DFT results

Task: estimate the PBEsol on rescaled r2SCAN geometries result for a freestanding 1.17 nm thick membrane with (001) surface orientation, made of tetragonal tantalum arsenide (I4_1md) (8 atomic layers, unlike faces with the top one Ta-terminated, with 8.4 H atoms/nm² adsorbed in an ordered layer on the top face, 300 K, current along the less conductive in-plane <100> axis) (remark: not checked against measurements; for the clean film: a lower magnetic state may have been missed).
Answer: ballistic conductance normalized to the clean-film value in the same crystallographic direction 0.823